r²SCAN+rVV10 predicts that Br6GaTa [C2/m] has an electric field gradient Vzz at Ga of 4.20 ×10²¹ V/m², a ηQ(Ga) of 0.46, a Ga quadrupolar coupling constant CQ (absolute value) of 17.4 MHz, a highest pure quadrupole resonance frequency of gallium of 8.98 MHz, an electric field gradient Vzz at Ta of 4.43 ×10²¹ V/m² and a ηQ(Ta) of 0.29.
r²SCAN+rVV10 gives Cs4Sb2Zn [R-3m] a 5p-projected electron count per Sb site in the occupied bands of 4.7 and a normalized first moment of the occupied Sb 5p projected density of states about the VBM of -0.72 eV.